Calculated properties

Within r2SCAN + SOC, BTe (R-3m) is found to have an intrinsic a-axis thermopower at 900 K of -322 uV/K and an undoped thermopower at 900 K with ∇T along c of 541 uV/K.